DFT results

Within DFT-HSE06, the (11-20) facet of Cd3Zn2S2Se3 in R3m, No. 160 (8.2 Å film) is found to have a surface energy σ of 0.29 J m⁻².